GeAsSe (Pnna), interstitial P atom by HSE06 (remark: a lower state may be missing; the guest may have taken a host atom's site; a charge may not be stable; this method missed its lab check) -> (+/0) thermodynamic transition level above the valence band edge 0.91 eV, donor ionization energy (+/0) 1.38 eV
GaAs(110) slab, initially bare, with O surface coverage of 26.6 atoms per square nanometre, 1.35 nm² cell by HSE06//r2SCAN+rVV10 (remark: a rebuilt layer, which a real surface needn't reach; r2SCAN+rVV10 missed its lab check on level shifts) -> highest occupied state of the slab's upper half relative to the vacuum level -5.65 eV, E_CBM − E_vac for the slab's top half -3.42 eV
monoclinic ZrO2, W on the Zr site, charge +1, spin 1/2, about C1 symmetry, nucleus: O with 1 W at 2.09 Å and 3 Zr at 2.20 to 2.32 Å, 2.09 Å from the atom with the most spin by PBEsol on HSE06 geometries -> isotropic part of the ¹⁷O hyperfine tensor 1.11 MHz, anisotropic ¹⁷O hyperfine coupling constant b (A∥ = a + 2b) -5.49 MHz, oxygen-17 quadrupole coupling constant (QCC) -2.43 MHz, net unpaired spin inside the atomic Voronoi polyhedron 0.045 electrons
the reaction Ni(acac)* + H* → Ni* + Hacac* on Al-terminated NiAl(100), Hacac: acetylacetone (enol), acac: acetylacetonate by harmonic transition-state theory on rev-vdW-DF2 (remark: this method missed its lab check on barriers; the saddle is only one stage's, and another may be higher; DFT didn't follow the whole path; an earlier saddle may be higher) -> log10 of the forward rate constant in s⁻¹ at 200 °C, per site at unit coverages -6.2, log10 of the forward rate constant in s⁻¹ at 300 °C, per site at unit coverages -3.0, log10 of the forward rate constant in s⁻¹ at 400 °C, per site at unit coverages -0.7, log10 of the reverse rate constant in s⁻¹ at 300 °C, per site at unit coverages 2.2
MoP (P-6m2), vacancy-mediated Ge diffusion, on Mo's site, paired with a vacancy of Mo by r2SCAN (remark: a structure wasn't relaxed in its final electronic state) -> Bader charge on Ge at the saddle point 0.33 e, μ(Ge) at the transition state 0 μB, transition-state relaxation volume 8.4 Å^3, d_min(Ge-P) at the TS 2.47 angstrom, d_min(Ge-Mo) at the TS 2.83 angstrom
SrTiO3 in the cubic Pm-3m structure with 1.23% of the O atoms replaced by H (6.2×10²⁰ cm⁻³), periodic array of neutral dopants, at the undoped r2SCAN lattice, no spin-orbit coupling by LAK on r2SCAN geometries (remark: not checked against measurements) -> dopant-induced VB edge shift (host-core reference) -0.046 eV, Bloch spectral weight of the VB edge 96 %, H share of the VB edge 0.0 %, ΔE_CBM (doped minus undoped, host cores aligned) 0.047 eV, CBM spectral weight 99 %, fraction of the conduction band edge state on hydrogen 0.0 %
α-quartz SiO2(0001) with 9.7 geminal silanols per nm², after 9.7 exchanges per nm² of OH for Cl, one impact of a neutral 25 eV Ar atom, incident along the normal, on a line that passes 1.93 Å from Cl 0.7 Å above the top and 0.54 Å from O 1.4 Å below the top, slab at 0 K by r2SCAN molecular dynamics (remark: the total energy wasn't well conserved; one trajectory, not a mean) -> kinetic energy of the atoms remaining in or on the target in the last MD frame (551 fs) 4.15 eV, change in potential energy ΔU at the end of the trajectory, t = 551 fs 5.96 eV, energy lost to the surrounding solid (modeled as damping) by the end of the simulation at 551 fs 15.41 eV
F on O's site in amorphous Ga-Zn oxide (Ga:Zn = 1:1) by DD-PBE0 (remark: a learned potential made the glass; not checked against measurements; a lower hop is often missed; one hop doesn't show how mobile it is) -> std. dev. over sites of the minimum single-hop F migration energy, charge state +1 0.44 eV
aqueous cleavage of the Si-Si bond of Si(OH)-Si at a corner of a ten-atom cage cut from silicon and capped with H, as on a (111) face (a cluster model of silicon) by F⁻ with NH4⁺, 3 further explicit waters, etchant at 1 mol/L, its parts already together, associative path by ωB97M-V/SMD//B3LYP-D4 (remark: this method missed its lab check; no saddle was found, so a constrained structure stands in for it) -> free energy of the Si–Si cleavage transition state TS2 at 25 °C relative to the reactants at infinite separation 56.5 kJ/mol
amorphous In-Ga oxide (In:Ga = 2:1), O atom (bonded to 3 In and 1 Ga at 2.01 to 2.22 Å), defect-free, quenched sample 8 by r2SCAN with semicore states (remark: such values missed their lab check; a learned potential made the glass) -> electric quadrupole coupling constant C_Q of the O-17 nucleus -2.06 MHz
monoclinic HfO2 (P21/c), N on O's site next to Nb on Hf's site, charge +1, spin 1/2, on the O site with 3 Hf at a mean 2.08 Å, about C1 symmetry, nucleus: O with 1 Nb at 1.92 Å and 2 Hf at 2.15 to 2.23 Å, 2.65 Å from the atom with the most spin by r2SCAN on HSE06 geometries (remark: this charge is never the stable one; in a test radical the isotropic part was over 25% off the all-electron value) -> isotropic part of the ¹⁷O hyperfine tensor -18.7 MHz, anisotropic ¹⁷O hyperfine coupling constant b (A∥ = a + 2b) -12.2 MHz
a bilayer of GaSe-type Ga2SSe (S-Ga-Ga-Se from the bottom) in AbbA BccB stacking, sites lettered from the bottom, anions in capitals by rev-vdW-DF2 (remark: not checked against measurements; sensitive to the choice of valence shells) -> distance from the top atomic plane of the lower layer to the bottom atomic plane of the upper layer 3.163 angstrom
OH on the Si-terminated RhSi(011) surface (MnP type, axes b < a < c) with a precoverage of 12.6 Si per nm², 1.58 nm² cell by rev-vdW-DF2 (remark: this method missed its lab check on clean surfaces; the surface itself rearranges; the layer rearranges into a higher form than its reference, and a lower one may exist; the search may have missed a lower arrangement of the layer) -> formation energy relative to H2O(g) and H2(g) -1.16 eV, adsorption energy penalty vs. the clean surface (positive = weaker binding) 0.06 eV
AlN(0001) with NH2 on three in four of the top Al atoms and NH3 on the rest, recoil ejection of Al(NH2) from the surface, kick along the outward normal to the group Al(NH2) as a whole, which has 3 Al-N bonds to the surface and whose Al lies 2.42 Å below the highest atom, 1.00 nm² cell at 0 K, one trajectory after a recoil of 13.92 eV, the departing fragment being the kicked atoms with any ligands that hung on them, less any that have broken away by r2SCAN molecular dynamics (remark: may be off, as the trajectory didn't conserve energy well) -> force opposing the fragment's departure at 6.83 fs 5.39 eV/Å, force opposing the fragment's departure at 13.69 fs 7.04 eV/Å, force opposing the fragment's departure at 22.43 fs 6.63 eV/Å, force opposing the fragment's departure at 34.38 fs 4.95 eV/Å, force opposing the fragment's departure at 50.88 fs 1.29 eV/Å, force opposing the fragment's departure at 73.38 fs 1.48 eV/Å
a (111) superlattice of perovskite BaTiO3 and CaTiO3, 2 and 2 cation planes in turn, stress-free, space group R3 by r2SCAN+rVV10 (remark: not checked against measurements) -> average distance from Ba to its bonded neighbors 2.788 angstrom, shortest Ba–X bond (X = any bonded atom) 2.685 angstrom, ECoN(Ba) 11.6, largest deviation of Ba from its ideal lattice site 0.09 angstrom, average distance from Ca to its bonded neighbors 2.578 angstrom, shortest Ca–X bond (X = any bonded atom) 2.456 angstrom
the reactant complex of the gas-phase reaction WCl5 + cyclo[OSiH2OSiH2OSiH2OSiH2] → W(OSiH2OSiH2OSiH2OSiH2Cl)Cl4, doublet; second reactant: a molecular model of a siloxane ring of four Si; surface modeled: silica by ωB97X-D3(BJ) -> d(Si–Cl) for the bond formed by the reaction 3.17 angstrom, MBO of the Si–Cl bond that forms in the reaction 0.08
InGaZnO4 (P2/m), Ga-on-Zn antisite paired with a Zn vacancy, with its cations ordered, net spin 1 μB at charge 0 and 0 μB at charge -1 by DD-r2SCAN (remark: one charge is never the lowest (negative U); such values missed their lab check) -> Eem for electron capture at q = 0 (vertical, if radiative) 1.35 eV, vertical absorption energy for exciting an electron from the defect at charge -1 to the conduction band 3.66 eV, vertical emission energy for recombination of a valence band hole with the defect in charge state -1 0.42 eV, vertical photoionization energy for hole emission from charge state 0 2.73 eV
W(CO)6 adsorbed on the clean Cu(100) surface, coverage 0.99 per nm², intact by r2SCAN+rVV10 (remark: this method missed its lab check; at best metastable, as a reacted form is lower in r2SCAN+rVV10) -> adsorption energy (negative if bound) -0.50 eV
gaseous ScOF, name: fluorooxoscandium by G0W0@ωB97X-D3(BJ)//ωB97X-D3(BJ) (remark: not checked against measurements) -> vertical ionization energy from occupied level 1 (counted from the HOMO, degenerate levels as one) 10.1 eV, vertical ionization energy from occupied level 2 (counted from the HOMO, degenerate levels as one) 10.4 eV, vertical ionization energy from occupied level 3 (counted from the HOMO, degenerate levels as one) 13.3 eV, vertical ionization energy from occupied level 4 (counted from the HOMO, degenerate levels as one) 13.7 eV, vertical ionization energy from occupied level 5 (counted from the HOMO, degenerate levels as one) 25.3 eV, vertical ionization energy from occupied level 6 (counted from the HOMO, degenerate levels as one) 33.8 eV
MoO2Cl2 adsorbed on hydroxylated MgO(111), with 13.1 bridging OH per nm², coverage 1.09 per nm², intact by ωB97M-V//r2SCAN+rVV10 (remark: not checked against measurements; a bond of the surface opens) -> adsorption energy (negative if bound) -1.22 eV
a single Cr adatom on Al(111) by r2SCAN+rVV10 -> minimum adatom–Al distance at the TS of the lowest-barrier hop 2.61 angstrom, hTS of the easiest hop (zero at the clean surface's outermost atom) 2.03 angstrom, adatom local spin magnetic moment, magnitude, by Hirshfeld analysis at the saddle of the minimum-barrier hop 4.58 μB
HfZrO4 (Pc), Y on Zr's site next to interstitial H, polar orthorhombic phase, Hf and Zr in alternate (001) planes, charge +1, spin 1/2, about C1 symmetry, nucleus: H with 1 O at 0.97 Å, 1 Hf at 2.43 Å, 1 Zr at 2.43 Å and 1 Y at 2.74 Å, part of the defect, 2.96 Å from the atom with the most spin by r2SCAN on HSE06 geometries (remark: a lower, rearranged state exists) -> isotropic component of the ¹H hyperfine tensor -0.04 MHz, axial component b of the ¹H hyperfine tensor (with A∥ = a + 2b) 2.28 MHz, net unpaired spin inside the atomic Voronoi polyhedron -0.002 electrons
CHOH adsorbed on F-precovered Ir(211) with 12.8 F atoms per nm², 1.09 nm² cell by rev-vdW-DF2 (remark: this method missed its lab check on clean surfaces) -> formation energy (gas-phase references: CH4, H2O, H2) 0.33 eV, adsorption energy penalty vs. the clean surface (positive = weaker binding) -0.13 eV
amorphous indium gallium zinc oxide with an atomic ratio of In:Ga:Zn = 3:2:1, In atom (with a share of the trapped electrons; neighbours O at 2.10, 2.20, 2.27, 2.40 and 2.53 Å; nearest metal In at 3.00 Å; 1.9 Å from the defect) at an O vacancy (charge 0; the missing O was bonded to 3 In and 1 Ga; nearest metals In at 1.9 Å, In at 2.1 Å, In at 2.4 Å, Ga at 2.4 Å and Ga at 3.7 Å) by r2SCAN (remark: a learned potential made the glass; it may ionize in a larger cell) -> s-electron gain inside the atomic sphere vs. the same atom with no defect 0.14
splitting of surface-bound HCHO into surface-bound CH2 and one O adatom on Ru(0001) with C6H5C2H5 preadsorbed at an areal density of 1.3 nm⁻², 1.59 nm² cell, PhEt: ethylbenzene by harmonic transition-state theory on r2SCAN+rVV10//rev-vdW-DF2 (remark: the same calculation in rev-vdW-DF2 missed its lab check on clean surfaces' barriers; any barrier to entering the layer is left out) -> log10 of the unblocked reaction probability per gas-surface encounter at 300 °C (no blocking by the layer) 0.0
the reaction Ru(CH2C(CH)CH2)(CO)3* → Ru(CO)3* + CH2C(CH)CH2* on Al/Ru-terminated RuAl(110) by harmonic transition-state theory on r2SCAN+rVV10//rev-vdW-DF2 (remark: the same calculation in rev-vdW-DF2 missed its lab check on barriers; a ligand is bound by another atom than usual; the barrier may be far too high, as the path may not begin at the reactant's lowest pose; the slab's lower magnetic state isn't used) -> log10 k_fwd (s⁻¹) at 200 °C 5.4, log10 k_fwd (s⁻¹) at 300 °C 6.8, log10 k_fwd (s⁻¹) at 400 °C 7.7
OH⁻-induced splitting of the Si–Si linkage in SiF3-SiH3 (a molecular model of silicon) in water with N(CH3)4⁺ present, 3 further explicit waters, etchant at 1 mol/L, its parts already together, associative path by r2SCAN-D4/SMD//B3LYP-D4 (remark: this method missed its lab check) -> maximum Gibbs energy rise from the reactants or any minimum to a later transition state at 25 °C 72.2 kJ/mol, log10 of the per-bond transition state theory rate in s⁻¹ at 25 °C with 1 M preformed etchant complex 0.2
wurtzite GaN, Fe on the Ga site paired with a Ga vacancy, net spin 5 μB at charge -1 and 6 μB at charge -2 by DD-r2SCAN + one-dimensional multiphonon theory with HSE06 coupling (remark: may be a broken-symmetry spin state; the spin is unsure; from an extrapolated curve; other routes probably dominate; such values missed their lab check badly, and real capture can be far faster) -> hole capture cross section by direct multiphonon emission at 300 K for the defect in charge state -2 1.2e-22 cm²
transfer of one oxygen atom from N2O* to the surface, leaving N2*, on Mo(110) initially covered with 2.3 EtCp groups/nm², 1.75 nm² cell by rev-vdW-DF2 (remark: this method missed its lab check on clean surfaces' barriers; an adsorbed state may be short-lived; it may split as it lands) -> energy barrier for the surface reaction from the adsorbed initial state 0.06 eV
monoclinic HfO2(010) between TiN(001) electrodes with 7.5 more O per nm², added C atom (bonded to 1 O at 1.36 Å, 1 N at 1.42 Å and 2 Ti at 2.08 to 2.17 Å; 1.0 Å outside the electrode's outer plane) at C on O's site (1.0 Å outside the electrode's outer plane) in a stack by PBEsol ΔSCF on r2SCAN geometries (remark: atoms' shifts narrowly missed their lab check; one small model of the interface; includes a wider rearrangement of the stack; atoms move off their sites; the oxide's binding energies are probably too high) -> Fermi-level-referenced C 1s binding energy (calibrated with one measured line) 285.00 eV
N on O's site near the interface of amorphous HfO2 on amorphous InGaZn4O7, 6.5 Å into the amorphous InGaZn4O7 from interface 2, at a site bonded to 1 Ga + 1 In + 2 Zn, Fermi level at the VBM of amorphous InGaZn4O7, against N2 molecules and O2 molecules by r2SCAN (remark: one site in one model; includes a wider rearrangement of the stack; not converged with the cell's size; an unsure charge correction; not checked against measurements) -> formation energy, charge state +5 -0.30 eV, formation energy, charge state +4 1.12 eV, formation energy, charge state +3 2.05 eV
polar orthorhombic (Pca21) ZrO2 with Ho on 18.8% of the cation sites and compensating vacancies on 4.69% of the O sites, stress-free, one quasi-random Zr26Ho6O61 cell by r2SCAN (remark: the polar phase is strongly distorted; a more distorted form of the stress-free polar phase is lower) -> ⟨ε^S⟩, static relative permittivity 28.8, low-frequency dielectric constant along [100], the long axis, at constant strain 23.0, static dielectric constant along b at fixed strain 27.2, εc at fixed strain (static, polar axis) 36.0